orthorhombic PbSn$_{3}$Ru$_{2}$ in Fmm2 / rMS-RPBEl / N(E) within ~0.2 eV of E$_{F}$ 0.728 states/eV per atom
trigonal TiZr$_{2}$SrBa$_{2}$O$_{9}$ in P$\bar{3}$m1 / HSE06 / mass per unit volume 5.922 g cm⁻³ / average nearest-neighbor distance 2.192 Å / unit cell dimension a 5.797 Å / c 7.097 Å / average of the 6 shortest interatomic distances from the Ti site 1.976 Å